Q: What does PBE give for a neutral Ti antisite on the Al site in TiRuIrAl (P4mm) (pure-element reservoirs, 32-atom supercell) (remark: doubtful: it includes the strain energy of another functional's geometry)?
A: The defect formation enthalpy ΔH_f is 0.61 eV.

Task: estimate the revPBE result for neutral interstitial Li in WO₃ (P-42₁m) (32-atom host supercell, W-rich regime) (remark: doubtful: it includes the strain energy of another functional's geometry).
Answer: defect formation enthalpy ΔH_f -2.10 eV

Q: What does PBE+D3(BJ) give for a neutral S antisite on the Se site (next to 3 Mo) in MoVS₂Se₂ (P3m1) (pure-element reservoirs, 24-atom supercell)?
A: The defect formation enthalpy ΔH_f is -0.53 eV.

Task: estimate the PBE result for neutral interstitial H in CsHgF₃ (P4/mmm) (30-atom supercell at +2% equibiaxial strain parallel to (001), pure elements as reservoirs).
Answer: defect formation enthalpy ΔH_f 2.59 eV

Task: estimate the PET-OMat-S (machine-learned potential) result for a neutral Ni antisite on the Pd site in PdNiGe (P4/nmm) (pure-element reservoirs, 24-atom supercell).
Answer: defect formation enthalpy ΔH_f 0.75 eV

Task: estimate the PBEsol result for a neutral vacant Mo site (site 2 of 2) in MoN (P6₃/mmc) (32-atom host supercell, Mo-rich regime).
Answer: defect formation enthalpy ΔH_f 0.41 eV

Q: What does LDA give for a neutral vacant O site (site 8 of 8) in Zn₃Al₂SnO₈ (Cm) (pure-element reservoirs, 28-atom supercell) (remark: doubtful: it includes the strain energy of another functional's geometry)?
A: The defect formation enthalpy ΔH_f is 4.82 eV.

Q: What does MACE-MPA-0 (machine-learned potential) give for neutral interstitial O in PtTe₂ (P-3m1) (27-atom host supercell, Te-rich regime) (remark: doubtful: it includes the strain energy of another functional's geometry)?
A: The defect formation enthalpy ΔH_f is -0.03 eV.